- Al2 In3 P2 Sb3 (space group R3m): LDA bulk modulus 57 GPa
- Al3 Ga1 N4 (space group Amm2): r2SCAN-L volume 11 Å³ per atom